Simulation summary

- hexagonal CCuNS in P6_3mc, -1% biaxial strain in the (10-10) plane: DFT (r2SCAN) frequency of the lowest Γ-point optical mode (negative values denote imaginary frequencies) 19.32 cm^-1, average ε∞ 4.607, directionally averaged long-wavelength refractive index 2.147
- trigonal GeMoSi in P3_212: DFT-PBEsol frequency of the lowest Γ-point optical mode (negative values denote imaginary frequencies) 149.8 cm^-1